Computed values

La6AgSb5 (space group I4/mmm); r2SCAN; volume: 32.9 Å³/atom